wet-etch step in which aqueous OH⁻ breaks the Ta-O bond of the Ta<sub>2</sub>O<sub>5</sub> cluster model TaO(OH)<sub>2</sub>-OTaO(OH)<sub>2</sub>, 6 further explicit waters, etchant at 1 mol/L, hydrolysis by LC-ωPBE-D3(BJ)/SMD//B3LYP-D4 (remark: this method missed its lab check; includes the metal's uptake of water; the metal may hold too few waters; forms with a further bridge, which can be much lower, were left out) → ΔG<sub>RC</sub> relative to isolated reactants (T = 25 °C) -158.1 kJ/mol, Gibbs free energy of activation for Ta–O bond cleavage at 25 °C relative to the separated reactants -98.3 kJ/mol, G(product complex) − G(separated reactants) at 25 °C -122.5 kJ/mol
Si–Si bond scission in Si(SiH<sub>3</sub>)<sub>2</sub>F-SiH<sub>3</sub> (Si cluster model) by aqueous F⁻ in the presence of NH<sub>4</sub>⁺, 3 further explicit waters, etchant at 1 mol/L, its parts already together, associative path by ωB97M-V/C-PCM//B3LYP-D4 (remark: this method missed its lab check) → ΔG<sub>RC</sub> relative to isolated reactants (T = 25 °C) 10.7 kJ/mol, ΔG<sub>TS1</sub> relative to the sum of the isolated reactants (Si–F bond making, T = 25 °C) 52.7 kJ/mol, free-energy difference at 25 °C (first intermediate, an adduct, minus separated reactants) 6.9 kJ/mol, second-intermediate free energy referenced to the free reactants (bond broken, entering group bonded to the centre, 25 °C) 67.7 kJ/mol, Gibbs free energy change from the separate reactants to transition state 3 (forming the Si–O bond and transferring H) at 25 °C 76.0 kJ/mol, G(product complex) − G(separated reactants) at 25 °C -85.9 kJ/mol
rupture of the Si–N linkage upon OH⁻ attack on SiF<sub>3</sub>–N(SiH<sub>3</sub>)<sub>2</sub> (a molecular model of silicon nitride) in aqueous media, 6 further explicit waters, etchant at 1 mol/L, associative path by ωB97M-V/C-PCM//B3LYP-D4 (remark: this method missed its lab check) → ΔG<sub>RC</sub> relative to isolated reactants (T = 25 °C) 35.8 kJ/mol, free-energy difference at 25 °C (first intermediate, an adduct, minus separated reactants) -78.7 kJ/mol, G(INT2, adduct) − G(separated reactants) at 25 °C -38.4 kJ/mol, free energy of the third transition state (3 hydrogen transfers) relative to the isolated reactants at 25 °C 7.1 kJ/mol, Gibbs free energy of the third intermediate (adduct) relative to the separated reactants at 25 °C -60.3 kJ/mol, G(product complex) − G(separated reactants) at 25 °C -89.4 kJ/mol
wet-etch step in which aqueous HF<sub>2</sub>⁻ breaks the Si-O bond of the SiO<sub>2</sub> cluster model SiF<sub>3</sub>-OSiH<sub>3</sub>, 6 further explicit waters, etchant at 1 mol/L, associative path by ωB97M-V/C-PCM//B3LYP-D4 (remark: this method missed its lab check) → ΔG<sub>RC</sub> relative to isolated reactants (T = 25 °C) 28.8 kJ/mol, Gibbs free energy of the first transition state (Si-F bond formation and H transfer) relative to the separated reactants at 25 °C 35.3 kJ/mol, free-energy difference at 25 °C (first intermediate, an adduct, minus separated reactants) -17.4 kJ/mol, G(TS2) − G(separated reactants) for the Si–F bond-forming and H-transfer step at 25 °C 1.9 kJ/mol, G(INT2, adduct) − G(separated reactants) at 25 °C -25.6 kJ/mol, Gibbs free energy of the third intermediate (adduct) relative to the separated reactants at 25 °C -37.4 kJ/mol
H<sub>2</sub>O<sub>2</sub>/HF oxidation of the Ge-Ge bond in Ge(GeH<sub>3</sub>)<sub>3</sub>-GeH<sub>3</sub>, a cluster model of germanium, in water, 3 further explicit waters, etchant at 1 mol/L, its parts already together, one-step oxidation by r2SCAN-D4/SMD//B3LYP-D4 (remark: this method missed its lab check) → ΔG<sub>RC</sub> relative to isolated reactants (T = 25 °C) 25.2 kJ/mol, ΔG‡ relative to separated reactants for 2 Ge-O bonds forming, Ge-Ge bond breaking, O-O bond breaking and H transfer, 25 °C 101.3 kJ/mol, G(product complex) − G(separated reactants) at 25 °C -322.1 kJ/mol
Si–Ge oxidation reaction between ClO⁻ and the Si(OH)<sub>3</sub>–GeH<sub>3</sub> molecular cluster model of SiGe in aqueous solution, 3 further explicit waters, etchant at 1 mol/L, one-step oxidation by ωB97M-V/C-PCM//B3LYP-D4 (remark: this method missed its lab check) → ΔG<sub>RC</sub> relative to isolated reactants (T = 25 °C) 9.8 kJ/mol, Gibbs energy of the transition state relative to the separated reactants (Si-O forms, Ge-O forms, Si-Ge breaks and O-Cl breaks, 25 °C) 37.2 kJ/mol, G(product complex) − G(separated reactants) at 25 °C -445.8 kJ/mol
the aqueous cleavage of the Si-C bond of Si(OH)3-CH3 (a cluster model of a low-k organosilicate) by water, 4 further explicit waters, in pure water, direct path with no adduct by ωB97M-V/SMD//B3LYP-D4 (remark: this method missed its lab check) → ΔG<sub>RC</sub> relative to isolated reactants (T = 25 °C) 14.1 kJ/mol, free-energy barrier relative to infinitely separated reactants, Si-O forms, Si-C breaks, 2 H transfers, 25 °C 207.3 kJ/mol, G(product complex) − G(separated reactants) at 25 °C -71.9 kJ/mol
aqueous cleavage of the Si-N bond of Si(SiH3)3-NHSiH3 (a cluster model of silicon-rich nitride) by HF with H3O⁺, 3 further explicit waters, etchant at 1 mol/L, its parts already together, associative path by r2SCAN-D4/SMD//B3LYP-D4 (remark: this method missed its lab check) → ΔG<sub>RC</sub> relative to isolated reactants (T = 25 °C) 19.7 kJ/mol, ΔG‡(TS1) relative to separated reactants (Si–F formation + 2 H transfers, 25 °C) 25.5 kJ/mol, ΔG(separated reactants → intermediate adduct) at 25 °C 6.2 kJ/mol, G(product complex) − G(separated reactants) at 25 °C -30.1 kJ/mol
H<sub>2</sub>O<sub>2</sub>-mediated Si–O bond scission in the SiO<sub>2</sub> model cluster SiF<sub>3</sub>-OSiH<sub>3</sub> in water without cleavage of the etchant's O–O bond, 3 further explicit waters, etchant at 1 mol/L, associative path by DLPNO-CCSD(T)/CBS//B3LYP-D4 plus ωB97M-V/SMD solvation (remark: this method missed its lab check) → ΔG<sub>RC</sub> relative to isolated reactants (T = 25 °C) 34.9 kJ/mol, ΔG<sub>TS1</sub> relative to the sum of the isolated reactants (Si–O bond making, T = 25 °C) 45.0 kJ/mol, free-energy difference at 25 °C (first intermediate, an adduct, minus separated reactants) 31.9 kJ/mol, Gibbs free energy of the second transition state (H transfer) relative to the separated reactants at 25 °C 48.6 kJ/mol, G(INT2, adduct) − G(separated reactants) at 25 °C 38.7 kJ/mol, Gibbs free energy change from the separate reactants to transition state 3 (forming the Si–O bond and transferring H) at 25 °C 73.6 kJ/mol
Si–Ge bond cleavage in SiF<sub>3</sub>-Ge(SiH<sub>3</sub>)<sub>3</sub> (a cluster model of SiGe) by HF in aqueous solution, 3 further explicit waters, etchant at 1 mol/L, associative path by r2SCAN-D4/SMD//B3LYP-D4 (remark: this method missed its lab check) → ΔG<sub>RC</sub> relative to isolated reactants (T = 25 °C) 27.4 kJ/mol, free-energy difference at 25 °C (first intermediate, an adduct, minus separated reactants) -0.8 kJ/mol, ΔG(isolated reactants → transition state 2) for cleavage of the Si–Ge bond at 25 °C 54.4 kJ/mol, second-intermediate free energy referenced to the free reactants (bond broken, entering group bonded to the centre, 25 °C) 45.0 kJ/mol, G(product complex) − G(separated reactants) at 25 °C -70.1 kJ/mol
wet-chemical oxidation of the Si-H bond in SiF<sub>3</sub>-H with an aqueous H<sub>2</sub>SO<sub>5</sub> solution, 3 further explicit waters, etchant at 1 mol/L, its parts already together, multistep oxidation by PBE0-D3(BJ)/SMD//B3LYP-D4 (remark: this method missed its lab check) → ΔG<sub>RC</sub> relative to isolated reactants (T = 25 °C) 30.5 kJ/mol, Gibbs free energy of the first transition state (Si-O bond formation and H transfer) relative to the separated reactants at 25 °C 53.7 kJ/mol, ΔG(separated reactants → intermediate adduct) at 25 °C 45.2 kJ/mol, ΔG(TS2) vs. separated reactants (O–H formation, Si–H and O–O scission, H transfer, 25 °C) 83.3 kJ/mol, G(product complex) − G(separated reactants) at 25 °C -431.8 kJ/mol
cleavage of the Si–Ge bond by aqueous F⁻ in the Si(GeH<sub>3</sub>)(OH)<sub>2</sub>-GeH<sub>3</sub> cluster model of SiGe, 4 further explicit waters, etchant at 1 mol/L, associative path by LC-ωPBE-D3(BJ)/SMD//B3LYP-D4 (remark: this method missed its lab check) → ΔG<sub>RC</sub> relative to isolated reactants (T = 25 °C) 13.9 kJ/mol, ΔG<sub>TS1</sub> relative to the sum of the isolated reactants (Si–F bond making, T = 25 °C) 41.6 kJ/mol, free-energy difference at 25 °C (first intermediate, an adduct, minus separated reactants) 32.0 kJ/mol, ΔG(isolated reactants → transition state 2) for cleavage of the Si–Ge bond at 25 °C 47.9 kJ/mol, second-intermediate free energy referenced to the free reactants (bond broken, entering group bonded to the centre, 25 °C) 25.8 kJ/mol, relative Gibbs energy of the third transition state (hydrogen transfer, 25 °C, separated reactants = 0) 32.6 kJ/mol
Ge–Ge bond scission in the Ge model cluster Ge(OH)<sub>2</sub>F–GeH<sub>3</sub> by F⁻(aq), 3 further explicit waters, etchant at 1 mol/L, associative path by ωB97M-V/C-PCM//B3LYP-D4 (remark: this method missed its lab check) → ΔG<sub>RC</sub> relative to isolated reactants (T = 25 °C) 8.4 kJ/mol, Gibbs free energy of the first transition state (Ge-O bond formation and H transfer) relative to the separated reactants at 25 °C 96.6 kJ/mol, free-energy difference at 25 °C (first intermediate, an adduct, minus separated reactants) 22.2 kJ/mol, Gibbs energy of the Ge–F bond-forming transition state (TS2) at 25 °C measured from the reactants at infinite separation 92.4 kJ/mol, G(INT2, adduct) − G(separated reactants) at 25 °C 40.8 kJ/mol, Gibbs energy of the third transition state relative to the separated reactants, Ge-Ge breaks, 25 °C 116.7 kJ/mol
In–As bond cleavage in In(OH)<sub>2</sub>(H<sub>2</sub>O)-AsH<sub>2</sub> (a cluster model of InAs) by HF in aqueous solution, no further explicit waters, etchant at 1 mol/L, a path on which the metal first binds the new group by PBE0-D3(BJ)/SMD//B3LYP-D4 (remark: this method missed its lab check; includes the metal's uptake of water; the metal may hold too few waters) → ΔG<sub>RC</sub> relative to isolated reactants (T = 25 °C) -34.1 kJ/mol, Gibbs free energy of TS1 relative to the separated reactants (2 H transfers) at 25 °C 56.4 kJ/mol, Gibbs energy of the first intermediate relative to the separated reactants, with the bond whole and no new group other than water on the metal, 25 °C 22.2 kJ/mol, G(TS2) − G(separated reactants) for the In–F bond-forming and H-transfer step at 25 °C 49.9 kJ/mol, Gibbs free energy change at 25 °C from the separated reactants to the second intermediate, with the bond intact and a new non-water ligand on the metal center 14.9 kJ/mol, G(product complex) − G(separated reactants) at 25 °C 28.8 kJ/mol
hydrolysis of the Ge–Si bond in the SiGe cluster model Ge(SiH<sub>3</sub>)(OH)<sub>2</sub>-SiH<sub>3</sub> by H2O in aqueous solution, no further explicit waters, etchant at 1 mol/L, direct path with no adduct by LC-ωPBE-D3(BJ)/SMD//B3LYP-D4 (remark: this method missed its lab check) → ΔG<sub>RC</sub> relative to isolated reactants (T = 25 °C) 12.1 kJ/mol, Gibbs energy of activation Δ‡G at 25 °C referenced to the separated reactants (Ge–O bond making, Ge–Si bond breaking, hydrogen transfer) 195.0 kJ/mol, G(product complex) − G(separated reactants) at 25 °C -9.9 kJ/mol
peroxyacetic acid/HF oxidation of the Si-Si bond in the silicon cluster model Si(SiH<sub>3</sub>)<sub>3</sub>-SiH<sub>3</sub>, in water, 3 further explicit waters, etchant at 1 mol/L, its parts already together, multistep oxidation by LC-ωPBE-D3(BJ)/SMD//B3LYP-D4 (remark: this method missed its lab check) → ΔG<sub>RC</sub> relative to isolated reactants (T = 25 °C) 20.0 kJ/mol, Gibbs free energy of the first transition state (Si-O bond formation and H transfer) relative to the separated reactants at 25 °C 115.0 kJ/mol, Gibbs energy of the uncleaved intermediate referenced to infinitely separated reactants at 25 °C 100.7 kJ/mol, relative Gibbs energy of TS2 at 25 °C (forming Si-O, breaking Si-Si and O-O, transferring H, separated reactants = 0) 127.0 kJ/mol, G(product complex) − G(separated reactants) at 25 °C -442.6 kJ/mol
NH<sub>4</sub>⁺-assisted cleavage by F⁻ of the Si–Ge bond in a SiH(GeH<sub>3</sub>)(OH)-GeH<sub>3</sub> cluster representing SiGe in water, 3 further explicit waters, etchant at 1 mol/L, its parts already together, associative path by LC-ωPBE-D3(BJ)/SMD//B3LYP-D4 (remark: this method missed its lab check) → ΔG<sub>RC</sub> relative to isolated reactants (T = 25 °C) 18.2 kJ/mol, free-energy difference at 25 °C (first intermediate, an adduct, minus separated reactants) 35.2 kJ/mol, ΔG(isolated reactants → transition state 2) for cleavage of the Si–Ge bond at 25 °C 67.1 kJ/mol, second-intermediate free energy referenced to the free reactants (bond broken, entering group bonded to the centre, 25 °C) 54.0 kJ/mol, relative Gibbs energy of the third transition state (hydrogen transfer, 25 °C, separated reactants = 0) 49.0 kJ/mol, G(product complex) − G(separated reactants) at 25 °C -49.2 kJ/mol
cleavage of the Si–O bond in the Ga silicate model cluster SiF<sub>3</sub>-OGa(OH)<sub>2</sub>(H<sub>2</sub>O) by aqueous HF in the presence of H<sub>3</sub>O⁺, 3 further explicit waters, etchant at 1 mol/L, its parts already together, associative path by ωB97M-V/SMD//B3LYP-D4 (remark: this method missed its lab check; includes the metal's uptake of water; the metal may hold too few waters; forms with a further bridge, which can be much lower, were left out) → ΔG<sub>RC</sub> relative to isolated reactants (T = 25 °C) -53.3 kJ/mol, ΔG<sub>TS1</sub> relative to the sum of the isolated reactants (Si–F bond making, T = 25 °C) -36.4 kJ/mol, free-energy difference at 25 °C (first intermediate, an adduct, minus separated reactants) -58.1 kJ/mol, relative Gibbs energy of TS2 (2 H transfers, 25 °C, separated reactants = 0) -30.7 kJ/mol, G(INT2, adduct) − G(separated reactants) at 25 °C -47.8 kJ/mol, Gibbs free energy change from the separate reactants to transition state 3 (forming the Si–O bond and transferring H) at 25 °C -33.2 kJ/mol
Ge–Si bond scission in aqueous GeH(SiH<sub>3</sub>)(OH)-SiH<sub>3</sub>, a molecular model of SiGe, by H2O with the aid of H<sub>3</sub>PO<sub>4</sub>, 3 further explicit waters, etchant at 1 mol/L, direct path with no adduct by LC-ωPBE-D3(BJ)/SMD//B3LYP-D4 (remark: this method missed its lab check) → ΔG<sub>RC</sub> relative to isolated reactants (T = 25 °C) 22.3 kJ/mol, ΔG<sub>TS1</sub> vs. isolated reactants (Ge-O forms, Ge-Si breaks, H transfer, 25 °C) 175.7 kJ/mol, G(INT1) − G(separated reactants), bond-cleaved species with a new group at the center, 25 °C 173.6 kJ/mol, second-intermediate free energy referenced to the free reactants (bond broken, entering group bonded to the centre, 25 °C) 177.3 kJ/mol, G(product complex) − G(separated reactants) at 25 °C -4.6 kJ/mol
cleavage of the Si–O bond in the Zr silicate model cluster SiF<sub>3</sub>-OZr(OH)<sub>3</sub> by aqueous HF in the presence of H<sub>3</sub>O⁺, 3 further explicit waters, etchant at 1 mol/L, its parts already together, associative path by r2SCAN-D4/SMD//B3LYP-D4 (remark: this method missed its lab check; includes the metal's uptake of water; the metal may hold too few waters; forms with a further bridge, which can be much lower, were left out) → ΔG<sub>RC</sub> relative to isolated reactants (T = 25 °C) -57.5 kJ/mol, Gibbs free energy of the first transition state (Si-F bond formation and H transfer) relative to the separated reactants at 25 °C -47.0 kJ/mol, free-energy difference at 25 °C (first intermediate, an adduct, minus separated reactants) -75.6 kJ/mol, Gibbs free energy of the second transition state (H transfer) relative to the separated reactants at 25 °C -49.7 kJ/mol, G(INT2, adduct) − G(separated reactants) at 25 °C -57.3 kJ/mol, relative Gibbs energy of the third transition state (Si-O bond formation, 25 °C, separated reactants = 0) -43.9 kJ/mol
the aqueous cleavage of the Al-N bond of AlCl2(H2O)-NHAl(OH)2(H2O) (a cluster model of AlN) by HF2⁻, 3 further explicit waters, etchant at 1 mol/L, a path on which the metal first binds the new group by r2SCAN-D4/SMD//B3LYP-D4 (remark: this method missed its lab check; includes the metal's uptake of water; the metal may hold too few waters; forms with a further bridge, which can be much lower, were left out) → ΔG<sub>RC</sub> relative to isolated reactants (T = 25 °C) -25.9 kJ/mol, ΔG<sub>TS1</sub> relative to the sum of the isolated reactants (Al–F bond making, T = 25 °C) -6.0 kJ/mol, Gibbs free energy of the first intermediate (bond intact, new non-water ligand on the metal) relative to the separated reactants at 25 °C -46.1 kJ/mol, ΔG(TS2) vs. separated reactants (Al–F formation, 2 H transfers, 25 °C) -24.0 kJ/mol, Gibbs free energy change at 25 °C from the separated reactants to the second intermediate, with the bond intact and a new non-water ligand on the metal center -75.6 kJ/mol, G(TS3, Al-N breaking) − ΣG(isolated reactants) at 25 °C -27.0 kJ/mol
the aqueous cleavage of the Sc-O bond of ScCl2(H2O)-OSc(OH)2(H2O) (a cluster model of Sc2O3) by HF2⁻, 3 further explicit waters, etchant at 1 mol/L, a path on which the metal first binds the new group by ωB97M-V/C-PCM//B3LYP-D4 (remark: this method missed its lab check; includes the metal's uptake of water; the metal may hold too few waters; forms with a further bridge, which can be much lower, were left out) → ΔG<sub>RC</sub> relative to isolated reactants (T = 25 °C) -144.8 kJ/mol, ΔG<sub>TS1</sub> relative to the sum of the isolated reactants (Sc–F bond making, T = 25 °C) -120.7 kJ/mol, Gibbs free energy of the first intermediate (bond intact, new non-water ligand on the metal) relative to the separated reactants at 25 °C -194.3 kJ/mol, Gibbs energy of the Sc–F bond-forming transition state (TS2) at 25 °C measured from the reactants at infinite separation -152.4 kJ/mol, Gibbs free energy change at 25 °C from the separated reactants to the second intermediate, with the bond intact and a new non-water ligand on the metal center -219.5 kJ/mol, free energy of the third transition state (2 hydrogen transfers) relative to the isolated reactants at 25 °C -169.1 kJ/mol
Si–O bond cleavage in Si(OSiH<sub>3</sub>)<sub>3</sub>-OH (a cluster model of SiO<sub>2</sub>) by NH<sub>3</sub> in aqueous solution, 3 further explicit waters, etchant at 1 mol/L, associative path by r2SCAN-D4/SMD//B3LYP-D4 (remark: this method missed its lab check) → ΔG<sub>RC</sub> relative to isolated reactants (T = 25 °C) 12.8 kJ/mol, relative Gibbs energy of TS2 (2 H transfers, 25 °C, separated reactants = 0) 116.1 kJ/mol, G(INT2, adduct) − G(separated reactants) at 25 °C 120.4 kJ/mol, relative Gibbs energy of the third transition state (hydrogen transfer, 25 °C, separated reactants = 0) 121.1 kJ/mol
wet-chemical scission of the organosilicate low-k model compound Si(CH<sub>3</sub>)<sub>2</sub>(OH)–OSi(OH)<sub>3</sub> at its Si–O bond by OH⁻ plus N(CH<sub>3</sub>)<sub>4</sub>⁺ in aqueous medium, 3 further explicit waters, etchant at 1 mol/L, its parts already together, associative path by ωB97M-V/SMD//B3LYP-D4 (remark: this method missed its lab check) → ΔG<sub>RC</sub> relative to isolated reactants (T = 25 °C) -35.3 kJ/mol, Gibbs free energy of the first transition state (Si-O bond formation and H transfer) relative to the separated reactants at 25 °C 42.7 kJ/mol, ΔG(separated reactants → intermediate adduct) at 25 °C 30.2 kJ/mol, ΔG(isolated reactants → transition state 2) for cleavage of the Si–O bond at 25 °C 47.1 kJ/mol, G(product complex) − G(separated reactants) at 25 °C -13.4 kJ/mol
oxidation of SiH(SiH<sub>3</sub>)(OH)-SiH<sub>3</sub> (a cluster analogue of silicon) at its Si-Si linkage by H<sub>2</sub>O<sub>2</sub> plus HCl in aqueous media, 3 further explicit waters, etchant at 1 mol/L, its parts already together, multistep oxidation by ωB97M-V/SMD//B3LYP-D4 (remark: this method missed its lab check) → ΔG<sub>RC</sub> relative to isolated reactants (T = 25 °C) 13.3 kJ/mol, ΔG‡(TS1) relative to separated reactants (Si–O formation + 2 H transfers, 25 °C) 47.2 kJ/mol, ΔG(separated reactants → intermediate adduct) at 25 °C 35.9 kJ/mol, Gibbs energy of the second transition state relative to the separated reactants (2 Si-O bonds form, Si-Si breaks, O-O breaks and H transfer, 25 °C) 99.8 kJ/mol, G(product complex) − G(separated reactants) at 25 °C -521.5 kJ/mol
Si-H cleavage, SiH(GeH<sub>3</sub>)<sub>2</sub>-H cluster for SiGe, water assisted by NH<sub>3</sub>, aqueous, 3 further explicit waters, etchant at 1 mol/L, associative path by PBE0-D3(BJ)/SMD//B3LYP-D4 (remark: this method missed its lab check) → ΔG<sub>RC</sub> relative to isolated reactants (T = 25 °C) 27.4 kJ/mol, Gibbs free energy of the first transition state (Si-O bond formation and H transfer) relative to the separated reactants at 25 °C 75.6 kJ/mol, free-energy difference at 25 °C (first intermediate, an adduct, minus separated reactants) 60.3 kJ/mol, second-intermediate free energy referenced to the free reactants (bond broken, entering group bonded to the centre, 25 °C) 91.3 kJ/mol, G(product complex) − G(separated reactants) at 25 °C -28.8 kJ/mol
hydrolysis of the Si–O bond in the SiO<sub>2</sub> cluster model Si(OH)<sub>2</sub>F-OSi(OH)<sub>3</sub> by H2O in aqueous solution, 2 further explicit waters, in pure water, associative path by r2SCAN-D4/SMD//B3LYP-D4 (remark: this method missed its lab check) → ΔG<sub>RC</sub> relative to isolated reactants (T = 25 °C) -5.7 kJ/mol, ΔG<sub>TS1</sub> relative to the sum of the isolated reactants (Si–O bond making, T = 25 °C) 26.2 kJ/mol, free-energy difference at 25 °C (first intermediate, an adduct, minus separated reactants) 24.8 kJ/mol, G(INT2, adduct) − G(separated reactants) at 25 °C 46.2 kJ/mol, Gibbs free energy of the third intermediate (adduct) relative to the separated reactants at 25 °C 41.8 kJ/mol, ΔG<sub>TS4</sub> relative to the sum of the isolated reactants (Si-O scission, T = 25 °C) 44.2 kJ/mol
ring opening of Si(OH)<sub>2</sub>O(SiH<sub>2</sub>O)<sub>2</sub>, a cluster model of strained SiO<sub>2</sub>, by H<sub>2</sub>F<sub>3</sub>⁻ in aqueous solution at the Si–O bond of Si(OH)<sub>2</sub>-O, 3 further explicit waters, etchant at 1 mol/L, associative path by r2SCAN-D4/SMD//B3LYP-D4 (remark: this method missed its lab check) → ΔG<sub>RC</sub> relative to isolated reactants (T = 25 °C) -0.9 kJ/mol, Gibbs free energy of the first transition state (Si-F bond formation and H transfer) relative to the separated reactants at 25 °C 39.9 kJ/mol, ΔG(separated reactants → intermediate adduct) at 25 °C 17.3 kJ/mol, G(TS2) − G(separated reactants) for Si–O bond breaking with H transfer at 25 °C 27.3 kJ/mol, G(product complex) − G(separated reactants) at 25 °C -17.9 kJ/mol
the aqueous cleavage of the W-O bond of WO2(OH)-OWO2OH (a cluster model of WO3) by HF, 6 further explicit waters, etchant at 1 mol/L, a path on which the metal first binds the new group by r2SCAN-D4/SMD//B3LYP-D4 (remark: this method missed its lab check; includes the metal's uptake of water; the metal may hold too few waters; forms with a further bridge, which can be much lower, were left out) → ΔG<sub>RC</sub> relative to isolated reactants (T = 25 °C) -59.9 kJ/mol, Gibbs free energy of the first transition state (W-F bond formation and H transfer) relative to the separated reactants at 25 °C -43.7 kJ/mol, Gibbs free energy of the first intermediate (bond intact, new non-water ligand on the metal) relative to the separated reactants at 25 °C -89.4 kJ/mol, Gibbs free energy of the second transition state (H transfer) relative to the separated reactants at 25 °C -57.2 kJ/mol, Gibbs free energy change at 25 °C from the separated reactants to the second intermediate, with the bond intact and a new non-water ligand on the metal center -64.0 kJ/mol, G(TS3, W-O breaking) − ΣG(isolated reactants) at 25 °C -35.4 kJ/mol
aqueous cleavage of the Ti-N bond of Ti(OOH)(OH)2-NHTi(OH)3 (a cluster model of titanium nitride in peroxide) by OH⁻, 3 further explicit waters, etchant at 1 mol/L, hydrolysis by ωB97M-V/C-PCM//B3LYP-D4 (remark: this method missed its lab check; includes the metal's uptake of water; the metal may hold too few waters; forms with a further bridge, which can be much lower, were left out) → ΔG<sub>RC</sub> relative to isolated reactants (T = 25 °C) -54.3 kJ/mol
reaction of Si(OH)<sub>2</sub>F-OH with OH⁻ in water that cleaves its Si-O bond, 3 further explicit waters, etchant at 1 mol/L, associative path by ωB97M-V/C-PCM//B3LYP-D4 (remark: this method missed its lab check) → ΔG<sub>RC</sub> relative to isolated reactants (T = 25 °C) -31.1 kJ/mol, ΔG<sub>TS1</sub> relative to the sum of the isolated reactants (Si–O bond making, T = 25 °C) 15.3 kJ/mol, ΔG(separated reactants → intermediate adduct) at 25 °C -25.7 kJ/mol, Gibbs free energy of TS2 (Si–O bond cleavage with 2 H transfers) relative to the separated reactants at 25 °C 17.5 kJ/mol, G(product complex) − G(separated reactants) at 25 °C -30.8 kJ/mol
the aqueous cleavage of the Si-Si bond of SiF3-Si(SiH3)(GeH3)2 (a cluster model of SiGe) by HF2⁻, 3 further explicit waters, etchant at 1 mol/L, associative path by r2SCAN-D4/SMD//B3LYP-D4 (remark: this method missed its lab check) → ΔG<sub>RC</sub> relative to isolated reactants (T = 25 °C) 18.9 kJ/mol, ΔG<sub>TS1</sub> relative to the sum of the isolated reactants (Si–F bond making, T = 25 °C) 19.9 kJ/mol, free-energy difference at 25 °C (first intermediate, an adduct, minus separated reactants) -13.2 kJ/mol, G(TS2) − G(separated reactants) for the Si–F bond-forming and H-transfer step at 25 °C -0.1 kJ/mol, G(INT2, adduct) − G(separated reactants) at 25 °C -19.2 kJ/mol, G<sub>rel</sub> of intermediate 3 (bond cleaved, new substituent on the central atom, 25 °C, zero at isolated reactants) -15.2 kJ/mol